Calculated properties

Q: What does r2SCAN+D3(BJ)-ATM give for O₈P₂SrTa [C2/m, no. 12]?
A: The heat of formation is -2.78 eV/atom.

Task: estimate the HSE06+BSE result for Mg₃SSe₂ [Immm, no. 71] (at 10 GPa).
Answer: n(589 nm) with excitonic effects 2.637

Q: What does PBEsol give for Al₂As₅In₃ [R3m, no. 160] (at 4 GPa)?
A: The volume per atom is 24.5 Å3/atom.

Q: What does WC give for BrCl₃PdTl₂ [Amm2, no. 38] (ε = +1.6% along [001], all other strain components zero)?
A: The calculated direct band gap is 1.334 eV.

Task: estimate the HISS result for Al₄NP₃ [Pm-3m, no. 221].
Answer: calculated band gap Eg 0.00 eV

Q: What does LDA give for Cu₃Sn [I4/mmm, no. 139] (at the lattice parameters of Cu₃Ge)?
A: The density of states within about 0.2 eV of the Fermi energy is 0.195 states/eV per atom and the mean Fermi velocity ⟨vF⟩ is 11.00 10⁵ m/s.

Q: What does PBEsol give for AsGa₃Sb₂ [Pmm2, no. 25]?
A: The volume per atom is 26.5 Å3/atom.

Task: estimate the HSE06 result for Na2Ga2Se3Te [C2] (remark: without LO-TO splitting).
Answer: highest-frequency Γ mode without LO–TO splitting 249 cm⁻¹